Computed values

r2SCAN+rVV10 predicts that a free-standing (101) slab of polar orthorhombic (Pca21) Hf0.5Zr0.5O2 with 8 cation layers (P ∥ c, alternating Hf/Zr planes, 2 H2O(ads) per face and 1 H⁺ moved (P+ face → P− face) per 37 Å²) (remark: not checked against measurements; the bare film is only metastable; sensitive to the arrangement of H) has a ΔIP vs. bare film (bulk VBM reference, mean of both surfaces) of -0.51 eV. HSE06 on r2SCAN+rVV10 geometries predicts that a free-standing (001) film of 6 cation layers cut from tetragonal (P42/nmc) ZrO2 (indexed on a 3.6 × 3.6 × 5.2 Å cell, with 1 × (O replaced by NH) on each face per 26 Å² cell) (remark: not checked against measurements; the bare film is only metastable; sensitive to the arrangement of H) has a ΔIP vs. bare film (bulk VBM reference, mean of both surfaces) of -0.99 eV.